Calculated properties

According to DD-PBE0 on HSE06 geometries, a vacancy–F defect pair (v$_{\mathrm{Al}}$–F$_{\mathrm{O}}$) in alpha-Al$_{2}$O$_{3}$ (R$\bar{3}$c) (q = -1, S = 1/2, approximately C1 symmetry) has a net spin magnetization summed over all Al sites of -0.01 electrons, a net spin magnetization summed over all F sites of 0.00 electrons and a net spin magnetization summed over all O sites of 1.01 electrons.
According to DD-PBE0 on HSE06 geometries, a N-on-Al antisite defect (N$_{\mathrm{Al}}$) in 2H-AlN (+3 charge state, S = 1/2, symmetry close to Cs) has a net spin magnetization summed over all Al sites of 0.01 electrons and a net spin magnetization summed over all N sites of 0.99 electrons.
According to DD-PBE0 on HSE06 geometries, a N–Al defect pair (N$_{\mathrm{O}}$–Al$_{\mathrm{Si}}$) in α-quartz SiO$_{2}$ (charge state 0, total spin 1, approximate point group C1) has a net spin magnetization summed over all Al sites of 0.00 electrons, a net spin magnetization summed over all N sites of 1.85 electrons, a net spin magnetization summed over all O sites of 0.14 electrons and a net spin magnetization summed over all Si sites of 0.01 electrons.
According to r2SCAN on HSE06 geometries, a Zn–Al defect pair (Zn$_{\mathrm{Si}}$–Al$_{\mathrm{Si}}$) in Si-I (0 charge state, S = 1/2, symmetry close to Cs) (remark: the cell is far too small for this state) has a net spin magnetization summed over all Al sites of 0.01 electrons, a net spin magnetization summed over all Si sites of 0.92 electrons and a net spin magnetization summed over all Zn sites of 0.07 electrons.